DFT-r2SCAN gives HfAgIn2 (P4/mmm, #123) an interband part of Im ε(ω) at a photon energy of 0.5 eV of 20, an interband part of Im ε(ω) at a photon energy of 0.75 eV of 20, an interband part of Im ε(ω) at a photon energy of 1 eV of 19, an interband part of Im ε(ω) at a photon energy of 1.25 eV of 18, an interband part of Im ε(ω) at a photon energy of 1.5 eV of 19 and an interband part of Im ε(ω) at a photon energy of 2 eV of 25.

DFT-r2SCAN gives Sc2TiGaN (P4/mmm, #123) an average Bader volume of Sc of 11.2 Å3, an average Bader volume of Ti of 13.0 Å3, an average Bader volume of Ga of 30.1 Å3 and an average Bader volume of N of 13.2 Å3.

DFT-r2SCAN predicts that Au8Al (I4/mmm, #139) has a bare Drude plasma energy of 7.31 eV, a minimum Drude plasma frequency over polarization directions of 7.16 eV, a localized surface plasmon resonance quality factor −ε1/ε2 at 633 nm of 2.9, a solar absorptivity of the opaque material of 21 %, a T_vis of a 10 nm film of 52 % and a hyperbolic bandwidth of 0.00 eV.

r2SCAN with spin–orbit coupling predicts that C8H6N2O5W (P-1, #2) has a hole-band spin splitting of 0.00 meV, a valence-band spin-splitting strength αv of 0.00 eV Å, a conduction-band spin splitting of 0.00 meV and a conduction-band spin-splitting constant α of 0.00 eV Å.

DFT-HSE06 predicts that Ra2Fe2OSe2F2 (I4/mmm, #139) has a calculated energy band gap of 3.13 eV.

DFT-r2SCAN predicts that K2PaTeO6 (P4mm, #99) has an optical absorption per unit volume of a small spherical particle in water between 400 and 700 nm of 2.6 μm²/μm³ and an optical absorption per unit volume of a small spherical particle in water between 700 and 1350 nm of 6.5 μm²/μm³.

DFT-r2SCAN gives ScRu6Ga5 (Cmmm, #65) a zz component of the Sc electric-field-gradient tensor in its principal axis system of -0.15 ×10²¹ V/m², an asymmetry parameter of the electric field gradient at Sc of 0.49, an absolute value of eQV_zz/h at the scandium nucleus of 0.798 MHz and a max. NQR freq. (Sc) of 0.167 MHz.

DFT-r2SCAN gives BaRuIrB2 (I-4m2) a resistivity–mean free path product along the worst axis of 105 ×10⁻¹⁶ Ω m².

r2SCAN+rVV10 predicts that C13H18N2OS (Cc, #9) has a mh at 2° to the (100) plane normal of 2.0 mₑ, a m* of holes at 2° from the c-axis of 7.0 mₑ and an effective mass of holes in the b direction of 35 mₑ.

DFT-r2SCAN gives SrPt (Cmcm, #63) a L* of 70, a color coordinate a* of 3, a b* (CIELAB color) of -5 and a C* (CIELAB color) of 6.

DFT-r2SCAN gives Rb3EuV2O8 (P-3m1, #164) an electron effective mass in the ab plane of 13 mₑ.

DFT-r2SCAN predicts that Ni2Pt3Zn (P4/mmm, #123) has a ΔEf of -0.28 eV atom⁻¹.